Computed values

Q: What does r²SCAN give for Al3 Ni1 Sc2 [R3̄m]?
A: The E_form is -0.61 eV atom⁻¹.

Q: What does PBEsol give for Be1 Cd3 S1 Te3 [R3m]?
A: The E_form is -0.41 eV atom⁻¹.

Q: What does BEEF-vdW give for Au3 Co3 Sn2 [Pm] (remark: doubtful: it includes the strain energy of another functional's geometry)?
A: The E_form is 0.21 eV atom⁻¹.

Q: What does MACE-MPA-0 (machine-learned potential) give for Al1 Co2 Pb2 [P3̄m1]?
A: The E_form is 0.08 eV atom⁻¹.

Q: What does AM05 give for Ga2 Mn1 Ni1 Rh2 Ti2 [P4̄m2] (remark: doubtful: it includes the strain energy of another functional's geometry)?
A: The E_form is -0.69 eV atom⁻¹.

Task: estimate the PBEsol result for Co2Cu2NiAg [Amm2].
Answer: E_form 0.27 eV atom⁻¹

Q: What does SCAN give for Ag1 Cu3 [Pmmn] (remark: doubtful: it includes the strain energy of another functional's geometry)?
A: The E_form is 0.05 eV atom⁻¹.

Task: estimate the WC result for ordered Ta₀.₅Nb₀.₅Co₂ [P6₃mc] (ferromagnetic) (remark: doubtful: it includes the strain energy of another functional's geometry).
Answer: E_form -0.23 eV atom⁻¹

Task: estimate the HSE06 result for Ag1 Hf4 Pt3 [Pm].
Answer: E_form -0.93 eV atom⁻¹

Task: estimate the r²SCAN+D3(BJ) result for C4H7N3Se2 [P21/c].
Answer: E_form 0.03 eV atom⁻¹

Task: estimate the PBEsol result for Cu3 Mo1 Ti4 [P4/mmm].
Answer: E_form -0.08 eV atom⁻¹

Task: estimate the HSE06 result for F6 Hf1 Li1 Na1 [P312] (remark: doubtful: it includes the strain energy of another functional's geometry).
Answer: E_form -3.59 eV atom⁻¹

Task: estimate the LDA result for ZrO2 [P3121] (remark: doubtful: it includes the strain energy of another functional's geometry).
Answer: E_form -3.38 eV atom⁻¹
Experiment gives ZrO2 (phase not stated) a formation enthalpy of -259 kcal/mol (298 K).

Task: estimate the HSE06 result for Ba1 Cu1 Ga2 [Cmcm].
Answer: E_form -0.38 eV atom⁻¹

Task: estimate the r²SCAN result for Ag2 B1 Ga1 Se4 [Aem2] (remark: doubtful: it includes the strain energy of another functional's geometry).
Answer: E_form -0.29 eV atom⁻¹

Q: What does rVV10 give for Ba1 Bi4 Br2 O6 [I4/mmm]?
A: The E_form is -1.57 eV atom⁻¹.

Q: What does LDA give for Ge1 Ti2 [I4/mcm] (remark: doubtful: it includes the strain energy of another functional's geometry)?
A: The E_form is -0.61 eV atom⁻¹.

Q: What does MACE-MPA-0 (machine-learned potential) give for Mo1 Rh1 [Amm2]?
A: The E_form is -0.11 eV atom⁻¹.

Q: What does r²SCAN-L give for Ag3AlF8 [C222] (remark: doubtful: it includes the strain energy of another functional's geometry)?
A: The E_form is -1.99 eV atom⁻¹.

Task: estimate the AM05 result for Cu1 Ni1 Pd2 Sn4 [C2/m] (remark: doubtful: it includes the strain energy of another functional's geometry).
Answer: E_form -0.27 eV atom⁻¹

Q: What does PET-OMat-S (machine-learned potential) give for Au1 In1 Pd1 [Imma]?
A: The E_form is -0.32 eV atom⁻¹.

Task: estimate the SevenNet-0 (machine-learned potential) result for Cd1 Pb1 S4 Tl2 [P4/nbm].
Answer: E_form -0.30 eV atom⁻¹

Q: What does PBEsol give for Li3Sn [Fm-3m]?
A: The E_form is -0.41 eV atom⁻¹.

Q: What does r²SCAN+rVV10 give for Sc5Hf3O8 [R-3m] (remark: doubtful: it includes the strain energy of another functional's geometry)?
A: The E_form is -2.86 eV atom⁻¹.

Task: estimate the RPA@r²SCAN result for B1 Co1 [I4₁/amd].
Answer: E_form -0.23 eV atom⁻¹

Q: What does LDA give for C6 Hf1 Si4 Ta1 [Cm] (remark: doubtful: it includes the strain energy of another functional's geometry)?
A: The E_form is 0.01 eV atom⁻¹.

Task: estimate the PBEsol result for Ag1 Cu1 La2 O8 Sr2 [Amm2].
Answer: E_form -2.22 eV atom⁻¹

Q: What does HSE06 give for Al4 Lu1 Pd5 [P4/mmm]?
A: The E_form is -1.03 eV atom⁻¹.

Task: estimate the LDA result for Ba1 Hf1 Na1 Nb1 O6 [F4̄3m] (remark: doubtful: it includes the strain energy of another functional's geometry).
Answer: E_form -3.29 eV atom⁻¹

Q: What does r²SCAN give for Au1 Mg1 Sb1 [P6₃mc]?
A: The E_form is -0.38 eV atom⁻¹.

Q: What does r²SCAN give for Ag1 Ca2 Sc1 Te4 [P2/m]?
A: The E_form is -1.35 eV atom⁻¹.

Q: What does HSE06 give for C1 Sn1 Ti2 [Ama2] (remark: doubtful: it includes the strain energy of another functional's geometry)?
A: The E_form is 0.29 eV atom⁻¹.